Compound  Symmetry  System  Functional  Remark  Result  observed
Se3Zr  P21/m, No. 11  +1% uniaxial strain parallel to [010]  GFN1-xTB (tight binding)  without LO-TO splitting  maximum zone-center phonon frequency (no LO-TO splitting) 244 1/cm  unstrained Se3Zr (P21/m): highest zone-centre phonon = 302 cm⁻¹ (298 K, Ag mode, Raman)
AlBAs2  R3m  +1% biaxial strain in the (0001) plane  TPSS  -  atomic volume 18.9 A^3/atom  -